According to PBEsol, a free-standing 2D crystal of BiSbTe3 (ε_yy = +1.5%, other strain components zero, y in-plane and ⊥ shortest lattice vector) has a valence band maximum below the vacuum level of 5.20 eV.

According to HSE06, a free-standing 2D crystal of Bi2S3 (in-plane strain: +2%, biaxial) has a valence band maximum below the vacuum level of 6.44 eV.